First-principles data

| compound | symmetry | case | method | remark | result |
|---|---|---|---|---|---|
| amorphous indium gallium zinc oxide with an atomic ratio of In:Ga:Zn = 5:1:6 | - | In atom (bonded to 5 O; 2.79 Å from the defect) at an O vacancy holding two H (charge +2; as one H on metal and a hydroxyl; the missing O was bonded to 1 In, 1 Ga and 1 Zn; nearest metals Zn at 1.7 Å, Ga at 2.0 Å, In at 2.8 Å, Zn at 3.3 Å and Zn at 3.3 Å) | LAK on r²SCAN geometries | such values missed their lab check, which had only other elements; a learned potential made the glass | C_Q (e²qQ/h) of ¹¹⁵In 237 MHz |
| dicobalt hexacarbonyl tert-butylacetylene adsorbed on Ru(0001), with a quarter layer of O in hcp hollows (2×2) | - | coverage 0.57 per nm², reacted: split into Co2C12H9O6 (on O and Ru) and H (on Ru), 1 C-H bond opened | vdW-DF2 | not checked against measurements; other products may be lower | adsorption energy of the reacted state relative to the gas-phase molecule (negative if exothermic) -0.66 eV |
| a free-standing (111) film of 5 cation layers cut from non-polar orthorhombic (Pbcn) Hf0.5Zr0.5O2 | - | indexed on a 4.9 × 5.7 × 5.2 Å cell, Hf and Zr in alternate planes, with 4 H2O taken up on each face per 48 Å² cell | r²SCAN+rVV10 | not checked against measurements; some molecules are loosely bound and turn easily; sensitive to the arrangement of H; the k-mesh can miss a band edge | ionization energy of the surface with the higher vacuum level 7.32 eV; ionisation potential referenced to the lower of the two faces' vacuum levels 6.57 eV; electron affinity of the surface with the higher vacuum level 2.22 eV; electron affinity Eea of the termination with the lower vacuum energy 1.47 eV; calculated bandgap (counting any surface states) 5.10 eV |
| InGaZnO₄ | P2/m | Al_{Ga}-Mg_{Zn} pair, Ga and Zn ordered in rows, charge 0, atom: Al with 5 O at 1.80 to 2.08 Å, part of the defect | HSE06 ΔSCF on r²SCAN geometries | such values missed their lab check, which had only other elements | Al 2p core-level shift with respect to Al_Ga in the 0 charge state -0.02 eV |